* TiCoPdZn (space group P4mm): r2SCAN meta-GGA permittivity at 633 nm (ε1) 6.5, permittivity at 633 nm (ε2) 25
* LaIrGe2 (space group Immm, orthorhombic): r2SCAN meta-GGA permittivity at 633 nm (ε1) 5.9, permittivity at 633 nm (ε2) 14
* Mg2ZrPd2 (space group Cmmm): r2SCAN meta-GGA permittivity at 633 nm (ε1) -6.9, permittivity at 633 nm (ε2) 11
* La3Cu4Ga2 (space group C2/m, monoclinic): r2SCAN meta-GGA permittivity at 633 nm (ε1) -7.2, permittivity at 633 nm (ε2) 15